Simulation summary

| Formula | Symmetry | System | Method | DOS within ~0.4 eV of EF [states/eV per atom] |
|---|---|---|---|---|
| Ru4Rh | P-3m1, no. 164 | Pt replacing Ru (Pt_Ru) (site 1 of 4), 12.5% Pt substitution | HISS | 0.722 |
| Ta3W3Mo2 | Amm2, no. 38 | - | BEEF-vdW | 0.594 |